| Compound | System | Theory | Remark | Electronic energy of reaction [eV] | Reaction Gibbs energy at 200 °C with all gaseous species at partial pressures of 1 bar [eV] | Reaction Gibbs energy at 300 °C with all gaseous species at partial pressures of 1 bar [eV] | Reaction Gibbs energy at 400 °C with all gaseous species at partial pressures of 1 bar [eV] |
|---|---|---|---|---|---|---|---|
| Pt(CH3)2(CO)2 (g) + 7 H2O2 (g) = Pt (s) + 2 CO2 (g) + 2 CO (g) + 10 H2O (g) | - | r2SCAN+rVV10//rev-vdW-DF2 | this method missed its lab check, putting depositions too far uphill | -21.62 | -25.55 | -26.32 | -27.07 |
| reaction 3 WOF4(g) + 3/4 (CH3)3CNH2(g) → W(s) + 2 WF6(g) + 3 CO(g) + 33/8 H2(g) + 3/8 N2(g) | - | optB88-vdW//rev-vdW-DF2 | this method missed its lab check, putting depositions too far uphill | 7.58 | 3.07 | 2.33 | 1.59 |
| reaction Ru(EtCp)(dmpd)(g) + 25 H2O(g) → Ru(s) + 11 CO2(g) + 3 CO(g) + 35 H2(g) | dmpd: 2,4-dimethylpentadienyl | RPBE//rev-vdW-DF2 | this method missed its lab check, putting depositions too far uphill | 14.22 | -4.55 | -7.13 | -9.80 |